Simulation summary

Task: estimate the r²SCAN result for ordered Mg0.5Zn0.5PbTe2 [R3m] (constrained to the MgHg2ZnTe4 lattice).
Answer: lowest optical phonon at the zone centre (negative if imaginary) -37.21 cm⁻¹

Task: estimate the HSE result for Co3Nb [Fmmm].
Answer: density of states within about 0.4 eV of the Fermi level 0.401 states/eV per atom, spin polarisation near the Fermi level -16.47 % and largest spin moment on one atom 1.869 μB

Q: What does r²SCAN give for ordered CsI2.5Cl0.5 [R-3m]?
A: The density is 4.161 g/cm³, the mean distance to the nearest neighbour is 3.056 Å, the lattice constant a is 6.945 Å, the lattice constant c is 26.82 Å, the mean distance from Cl to its nearest neighbour is 2.660 Å and the mean distance from I to its nearest neighbour is 2.821 Å.

Task: estimate the DFT-LDA result for BaMgTe2 [Cmcm].
Answer: volume 34.9 Å³/atom

Task: estimate the GGA-PBEsol result for RuTi3 [Immm] ((001) in-plane biaxial strain of +1%) (remark: without LO-TO splitting).
Answer: highest zone-center phonon 279 cm-1

Q: What does DD-RSH-CAM give for CdBaOPo [P63mc] ((10-10) in-plane biaxial strain of +1.5%) (remark: doubtful: the k-mesh, or the interpolation on it, may be too coarse)?
A: The computed smallest direct gap is 1.401 eV.

Task: estimate the BLYP result for ordered Zn0.75Cd0.25AlAsO [P1] (remark: doubtful: it includes the strain energy of another functional's geometry).
Answer: energy of mixing from ZnAlAsO and CdAlAsO in the Pca21 structure 0.802 meV/atom

Q: What does GGA-PBEsol give for Pd8B3C [P422]?
A: The density is 10.75 g/cm³, the mean distance to the nearest neighbour is 2.308 Å, the lattice constant a is 5.334 Å, the lattice constant c is 4.863 Å and the mean distance from the Pd site to its 4 nearest neighbours is 2.309 Å.

Task: estimate the r2SCAN+D3(BJ) result for C2F4 [P21/c] (at p = 3 GPa) (remark: without LO-TO splitting).
Answer: highest zone-center phonon 1929 cm-1

Q: What does Tersoff (force field) give for SiGe [Amm2]?
A: The volume is 21.3 Å³/atom.

Task: estimate the DFT-LDA result for ScTaO4 [I-4m2].
Answer: volume 12.8 Å³/atom

Task: estimate the r²SCAN result for VCsOBrCl3 [P1] ((100) in-plane biaxial strain of +2%).
Answer: lowest optical phonon at the zone centre (negative if imaginary) 41.14 cm⁻¹